zinc-blende BP, Ni_B defect, +1 charge state, 1 × 10²⁰ defects per cm³, excluding phonon scattering by free carriers | r2SCAN + T-matrix and Boltzmann transport (remark: this method missed its lab check on dopants that give free carriers; rough, as its electronic state depends on the k-points) | suppression of the phonon thermal conductivity at 300 K: 77 % | Δ(1/κ) at 300 K: 7.1 m K/kW
bixbyite In₂O₃, Cr_In defect, In site with C2 symmetry, neutral charge state, 3 unpaired electrons, defect concentration 1×10²⁰ cm⁻³ | PBEsol (partly with r2SCAN force constants) + T-matrix and Boltzmann transport (remark: the same calculation in r2SCAN missed its lab check; leaves out scattering by the defect's spin or reorientation; sensitive to a small gap between the defect's levels) | suppression of the phonon thermal conductivity at 300 K: 4.7 % | Δ(1/κ) at 300 K: 3.8 m K/kW
MgO, Alᵢ defect, +1 charge state, 1 × 10²⁰ defects per cm³, excluding phonon scattering by free carriers | HSE06 (partly with r2SCAN force constants) + T-matrix and Boltzmann transport (remark: the same calculation in r2SCAN missed its lab check on dopants that give free carriers; the defect's scattering is probably a little low) | suppression of the phonon thermal conductivity at 300 K: 45 % | Δ(1/κ) at 300 K: 15 m K/kW
OZn, Pt_Zn defect, zero charge, 2 unpaired electrons, Pt off-centred, [defect] = 1×10²⁰ /cm³, average over crystal directions | r2SCAN + T-matrix and Boltzmann transport (remark: this method missed its lab check; leaves out scattering by the defect's spin or reorientation; rough, as an atom is too loosely held to be harmonic) | suppression of the phonon thermal conductivity at 300 K: 52 % | Δ(1/κ) at 300 K: 22 m K/kW
AlN, Ce_Al defect, neutral defect, S = 1/2, concentration 1 × 10²⁰ cm⁻³, directionally averaged | r2SCAN + T-matrix and Boltzmann transport (remark: this method missed its lab check; leaves out scattering by the defect's spin or reorientation) | suppression of the phonon thermal conductivity at 300 K: 68 % | Δ(1/κ) at 300 K: 6.2 m K/kW